{"formula": "tetragonal Ni₂LaSi₂", "sg": "I4/mmm, no. 139", "xc": "DFT-PBE", "total magnetic moment per atom [μB per atom]": 0.0}
{"formula": "orthorhombic AuAgF₄", "sg": "Immm, no. 71", "xc": "DFT-r2SCAN", "total magnetic moment per atom [μB per atom]": 0.0}